DFT results

At the PET-OMat-S (machine-learned potential) level, trigonal SrCoO₆Br [P312, #149] shows a compression modulus of 105 GPa.